reaction Ru(CH3)Cp(CO)* → RuCp(CO)* + CH3* on Ru(0001) by r²SCAN+rVV10//rev-vdW-DF2 (remark: the same calculation in rev-vdW-DF2 missed its lab check) → energy barrier for the surface reaction from the adsorbed initial state 0.07 eV
cyclo[CH2CH2CH2CH2CH2CH]* → cyclo[CH2CH2CH2CH2CHCH]* + H* on Mo(110) by RPBE//rev-vdW-DF2 → energy barrier for the surface reaction from the adsorbed initial state 0.47 eV